DFT results

* alpha-quartz SiO2 in P3221, C on O's site next to interstitial Cu, net spin 1 μB at charge +2 and 2 μB at charge +1: DFT-r2SCAN (remark: may be a broken-symmetry spin state; the spin is unsure; such energies were too low in their lab check) vertical emission energy for radiative electron capture at charge state +2 5.25 eV, vertical valence-band-to-defect transition energy, initial charge +2 1.36 eV